DFT results

We ran r²SCAN+rVV10 on the reaction PH2* → PH* + H* (decomposition of an adsorbed fragment; the group's H moves to a surface Si atom that is two bonds from its site, and its P atom bonds to a surface Si atom that is two bonds from its site) at the two atoms of one dimer (Si-PH2 and Si-H) on Si(001)-(2×1) with no spectator adsorbates around the reaction site (periodic surface cell, 2.36 nm²) (remark: a bare dimer is flat rather than buckled in some state; its electronic state is in doubt) and found that its ZPE contribution to the reaction energy ΔE is 0.00 eV.